First-principles data

compound  symmetry  system  theory  lowest optical phonon frequency at Γ (imaginary shown as negative) [1/cm]
AlLiS₂  R3̄m  -  PET-OMat-S (machine-learned potential)  -199.2
CrTaTi₄Ge₄  P3m1  -  PET-OMat-S (machine-learned potential)  -63.70
CuHg2InS4  Pmn21  -  MACE-MPA-0+D3(BJ) (machine-learned potential)  22.86
PtEu₂  Fm3̄m  -  SevenNet-l3i5 (machine-learned potential)  78.78
InTi₄C₂O  P6̄m2  -  DFT-PBEsol  82.66
In₂MoTi₃  Cmmm  -  DFT-PBEsol  71.99
C₇H₃F₂N  P2₁/m  2 GPa  HSE06+D3(BJ)  42.45
Pb6SSe4Te  P3m1  -  PET-OMat-S (machine-learned potential)  14.26
Bi₂AuZr₆  P6̄2m  -  DFT-PBEsol  76.26
TaScMg  I4mm  -  MACE-MPA-0 (machine-learned potential)  116.5
Pt₃Co₈  C2/m  -  SevenNet-0 (machine-learned potential)  54.72
C₇H₁₀O₅  P2₁  3 GPa  rVV10  63.18
PbTi₂LiO₆  C2/c  -  MACE-MPA-0 (machine-learned potential)  -166.0
CaBi2SnO6  P-6m2  -  SevenNet-l3i5 (machine-learned potential)  -142.9
FeRhP₂  P2₁/m  -  PET-OMat-S (machine-learned potential)  109.4
AuNiRh₂Mg₄  R3̄m  -  SevenNet-0 (machine-learned potential)  73.44
BaPAs  P21/m  -  PET-MAD-S 1.6 (machine-learned potential)  46.65
Ti₂V  Fd3̄m  -  MACE-MPA-0 (machine-learned potential)  -128.9
Sr2Au2InGa5  C2  -  DFT-PBEsol  49.45
Al₆Ru₂W  Fmmm  -  PET-OMat-S (machine-learned potential)  81.63
TiCo₆Si₄  P6̄m2  -  PET-OMat-S (machine-learned potential)  102.0
CoIr₂Zr  P4/mmm  -  PET-OMat-S (machine-learned potential)  128.0
AgPd₂Mg  P4/mmm  -  MACE-MPA-0 (machine-learned potential)  96.22
Co₂Fe₅  C2/m  -  EAM (force field)  145.8